DFT results

ωB97M-V//ωB97X-D3(BJ) run on the gas-phase ion-pair formation e⁻ + Nb(NtBu)(OH) → Nb(NtBu)⁺ + OH⁻ + e⁻ (remark: not checked against measurements; a ground state's spin is unsure) finished: thermochemical threshold at 0 K = 9.43 eV
r²SCAN+rVV10 run on anatase TiO2 supercell of 8 formula units with 1 Ti replaced by Al and 1 H added interstitially, most stable arrangement identified, P1 cell fully relaxed at 0 GPa (remark: not checked against measurements) finished: ⟨Ti–X⟩ bond length = 1.942 Å, effective CN of Ti atoms = 5.8, ⟨Al–X⟩ bond length = 1.899 Å, effective CN of Al atoms = 6, ⟨H–X⟩ bond length = 0.976 Å, effective CN of H atoms = 1